Calculated properties

| formula | space group | case | theory | atomic p spin population ρp (PAW sphere) [electrons] |
|---|---|---|---|---|
| alpha-quartz silica | - | Si-site Ir, charge +2, spin 1/2, about C2 symmetry, nucleus: O with 1 Si at 1.74 Å and 1 Ir at 1.77 Å, 1.77 Å from the atom with the most spin, mean of 2 alike | HSE06 | 0.097 |
| monoclinic hafnium oxide | P21/c, #14 | Hf-site W, charge -1, spin 3/2, about C1 symmetry, nucleus: O with 3 Hf at 2.07 to 2.13 Å and 1 W at 2.72 Å, 2.72 Å from the atom with the most spin | HSE06 | 0.025 |